At the DFT (r2SCAN) level, an In atom (bonded to 6 O; 2.60 Å from the defect) at interstitial H (charge -1; as a hydroxyl; nearest metals In at 2.4 Å, In at 2.6 Å, In at 2.6 Å, Ga at 2.7 Å and In at 3.0 Å) in In-Ga-Zn oxide (amorphous, 5:1:3 metal atomic ratio) (remark: not checked against measurements; a learned potential made the glass; the structure isn't a minimum in HSE06; it may ionize in a larger cell; metals trap two of the electrons, and in HSE06 such forms are almost never as stable as charge +1; without the cell's charged background, about 0.2 eV higher per unit of positive charge; with the core hole its sign may differ) shows an initial-state In 1s binding-energy shift (relative to its element's mean in the defect-free film) of 0.20 eV and an initial-state In 1s binding-energy shift (relative to the same atom without the defect) of 0.23 eV.
According to DFT (r2SCAN), V_O near the m-HfO2(001)/a-SiO2 interface (interface 1, 5.9 Å deep in monoclinic HfO2, 3 bonds to Hf) (remark: one site in one model; shallow levels aren't counted) has a stable charge with the Fermi level at the VBM of monoclinic HfO2 of 2 e and a stable charge with the Fermi level at the CBM of monoclinic HfO2 of -1 e.